Computed values

ordered Sn0.5Ge0.5O2 (I41md, no. 109), (100) facet, t_film = 9.8 Å | HISS (remark: doubtful: it includes the strain energy of another functional's geometry) | γ_surf 1.20 J/m²
Zr3Nb2N5 (C2/m, no. 12), (100) facet, t_film = 4.6 Å | GGA-PBEsol | γ_surf 2.81 J/m²
LaTa2Fe3 (P4/mmm, no. 123), (110) facet, t_film = 4.3 Å | HISS (remark: doubtful: it includes the strain energy of another functional's geometry) | γ_surf 0.68 J/m²
HgZnTe2 (I-42d), (110) surface, 13.4 Å film | LDA (remark: doubtful: it includes the strain energy of another functional's geometry) | γ_surf 0.33 J/m²
γ-TeO2 (P212121, no. 19), (100) facet, t_film = 6.4 Å | r2SCAN+D4 | γ_surf 0.69 J/m²
alpha-cristobalite SiO2 (P41212), (001) surface, 7.0 Å film | SCAN+rVV10 (remark: doubtful: it includes the strain energy of another functional's geometry) | γ_surf 2.23 J/m² [experiment: SiO2 (amorphous, fused silica): mean surface energy 0.3 J/m² (approximate, solid-vapour)]
ordered Ga0.4Al0.6P0.2As0.8 (R3m, no. 160), (11-20) facet, t_film = 4.0 Å | GGA-PBEsol | γ_surf 0.64 J/m²
AuGa (Pnma), (110) surface, 4.7 Å film | GGA-PBEsol | γ_surf 0.92 J/m²
LiTlSe2 (I-42d, no. 122), (110) facet, t_film = 8.4 Å | vdW-DF3-opt1 (remark: doubtful: it includes the strain energy of another functional's geometry) | γ_surf 0.44 J/m²
Nb8Ru (I4/mmm), (101) surface, 9.2 Å film | GGA-PBEsol | γ_surf 2.79 J/m²
Tl2Pd3Se4 (Fmmm, no. 69), (001) facet, t_film = 12.0 Å | PET-OMat-S (machine-learned potential) | γ_surf 0.04 J/m²
HNiOCl (P63mc), (11-20) surface, 5.0 Å film | SevenNet-0 (machine-learned potential) | γ_surf 0.46 J/m²
Pt2B (Pnnm, no. 58), (010) facet, t_film = 11.2 Å | r²SCAN | γ_surf 2.10 J/m²
Cs4RhO4 (I4/m, no. 87), (100) facet, t_film = 17.2 Å | MACE-MPA-0 (machine-learned potential) (remark: not the ground state) | γ_surf 0.28 J/m²
YAgAl (P-62m), (10-10) surface, 12.4 Å film | r²SCAN | γ_surf 1.36 J/m²
EuCd2Sb2 (P-3m1, no. 164), (10-11) facet, t_film = 10.7 Å | PBEsol+SOC | γ_surf 0.39 J/m²
SrCuIn3 (I4mm, no. 107), (100) facet, t_film = 9.0 Å | optPBE-vdW (remark: doubtful: it includes the strain energy of another functional's geometry) | γ_surf 0.71 J/m²
MgAuP (P3m1, no. 156), (11-20) facet, t_film = 8.2 Å | GGA-PBEsol | γ_surf 0.67 J/m²
LiCu2Si (Fm-3m, no. 225), (110) facet, t_film = 6.0 Å | HSE06 (remark: doubtful: it includes the strain energy of another functional's geometry) | γ_surf 1.23 J/m²
TiTaAl4 (Cmcm, no. 63), (010) facet, t_film = 6.1 Å | HSE06 (remark: doubtful: it includes the strain energy of another functional's geometry) | γ_surf 1.90 J/m²
Pt2Pd2Ni5 (C2/m, no. 12), (100) facet, t_film = 5.2 Å | HISS (remark: doubtful: it includes the strain energy of another functional's geometry) | γ_surf 1.65 J/m²
Ca2Ir2InSn3 (Cm), (010) surface, 10.8 Å film | HSE12s (remark: doubtful: it includes the strain energy of another functional's geometry) | γ_surf 1.20 J/m²
Nb4Mo (I4/m), (110) surface, 10.3 Å film | HISS (remark: doubtful: it includes the strain energy of another functional's geometry) | γ_surf 2.61 J/m²
NiIn6Bi2 (P-62m, no. 189), (10-10) facet, t_film = 20.6 Å | N12 (remark: doubtful: it includes the strain energy of another functional's geometry) | γ_surf 0.34 J/m²
LaZn2GaGe (Imm2, no. 44), (100) facet, t_film = 8.5 Å | SG4 (remark: doubtful: it includes the strain energy of another functional's geometry) | γ_surf 1.14 J/m²
V3W (Fm-3m, no. 225), (110) facet, t_film = 6.4 Å | HSE06 (remark: doubtful: it includes the strain energy of another functional's geometry) | γ_surf 3.01 J/m²
Nb5Ni (Cmmm, no. 65), (010) facet, t_film = 13.2 Å | PET-OMat-S (machine-learned potential) | γ_surf 2.30 J/m²
CaMg2Cu2 (C2/m, no. 12), (010) facet, t_film = 8.1 Å | r²SCAN | γ_surf 0.94 J/m²
HoPdBi (F-43m, no. 216), (110) facet, t_film = 4.7 Å | GGA-PBEsol | γ_surf 0.98 J/m²
Al2VO5 (Cmcm), (010) surface, 9.3 Å film | MACE-MPA-0 (machine-learned potential) | γ_surf 1.03 J/m²
ZrCuGe (Pnma), (001) surface, 11.0 Å film | GGA-PBEsol | γ_surf 2.28 J/m²
V11Pt (Immm), (001) surface, 12.4 Å film | HSE06 (remark: doubtful: it includes the strain energy of another functional's geometry) | γ_surf 3.14 J/m²